## CsHf12N15 [P-62m]
DFT-r2SCAN results
bulk modulus K: 94 GPa

## Sc2GeTe4 [C2/m]
r2SCAN+rVV10 results
bulk modulus K: 43 GPa

## ScCoNi [Imma], H_i center
DFT-r2SCAN results
binding energy Eb of one inserted H atom: 0.01 eV
ΔV on adding one H atom: 3.4 Å3
difference in total cell magnetic moment (with minus without one interstitial H atom): 0.51 μB
net magnetic moment reduction caused by one added H atom: -0.51 μB

## KNa3Ba2O4 [P21/m]
r2SCAN+rVV10 results
ρ_calc: 4.20 g/cm³
energy above the lowest-energy combination of other phases: 30 meV per atom
E_coh per atom: 3.93 eV atom⁻¹

## tricalcium silicate (Ca3SiO5) [P4/ncc], O_i center
DFT-r2SCAN results
binding energy Eb of one inserted O atom: 0.01 eV
ΔV on adding one O atom: 22.8 Å3
difference in total cell magnetic moment (with minus without one interstitial O atom): 0.00 μB

## Mg2Sc2O5 [Cmcm]
DFT-HSE06 results
calculated smallest direct gap: 5.68 eV

## Cr10Rh3Al2 [I4/mmm]
DFT-r2SCAN results
E_f: -0.15 eV atom⁻¹

## Ge3Mo2O12 [P2/m]
r2SCAN+rVV10 results
modulus of elasticity in shear: 45 GPa
Young's modulus E: 117 GPa

## KBaLaSiO5 [Ima2]
an estimate of Ce³⁺'s light (r2SCAN+U ΔSCF and a learned potential's force constants) results
estimated Stokes shift of the Ce³⁺ emission: 0.55 eV
estimated bandwidth of each component of the Ce³⁺ emission doublet at 300 K: 298 meV

## TaPd8Cu6 [P-31m]
DFT-r2SCAN results
E_f: -0.09 eV atom⁻¹

## vanadium oxyhydroxide (VO(OH)) [I4/m]
DFT-PBEsol results
ρ_calc: 3.54 g/cm³
energy above the lowest-energy combination of other phases: 113 meV per atom
electronic DOS g(EF): 0.31 per eV per atom
experiment: VO(OH) (montroseite, Pnma): density = 4 g/cm³

## Mg2Hf5O12 [P-1]
DFT-r2SCAN results
calculated smallest direct gap: 5.16 eV